Simulation summary

With r2SCAN+rVV10, we obtain for substitutional nickel (Ni_{Si}) in BC8 Si (1/64 substitution) a substitutional energy of 0.65 eV.
With GGA-PBEsol, we obtain for molybdenum-site zirconium (Zr_{Mo}) in A15 Mo3Ge (1/24 substitution) a substitutional energy of -0.51 eV.
Calculations on chromium-site nickel (Ni_{Cr}) in trigonal NaCrSe2 (P-3m1) (1/9 substitution) with SCAN+rVV10 (remark: doubtful: it includes the strain energy of another functional's geometry) yield a substitutional energy of 1.90 eV.
With r2SCAN+rVV10, we obtain for tantalum-site cadmium (Cd_{Ta}) (site 2 of 2) in hexagonal SrTa4O11 (P6322) (1/8 substitution) a substitutional energy of 12.02 eV.